Calculated properties

cubic CdS (110) surface in F-43m, No. 216, 8.4 Å thick film
functional: PBE+D3(BJ)
electron affinity: 4.38 eV
experimental value: CdS (P63mc): electron affinity = 4.5 eV

Pb5SSe2Te2 in R3m, (11-20) surface, 4.4 Å film
functional: r²SCAN
electron affinity: 3.21 eV

4H-Ge (0001) surface, H-capped slab of thickness 13.1 Å
functional: PBE
electron affinity: 4.11 eV

ilmenite NbLiO3 (0001) surface, 14.2 Å thick film
functional: PBE
electron affinity: 2.92 eV
experimental value: NbLiO3 (R3c): electron affinity = 1.5 eV